{"compound": "Au₂Pt₃", "space_group": "P-3m1, no. 164", "method": "HSE06", "volume [Å³ per atom]": 16}